DFT results

DFT-PBE gives B2 Cu2 O6 Sr1 in I4/mcm (remark: not the ground state) a max. atomic spin moment ms of 0.587 μB.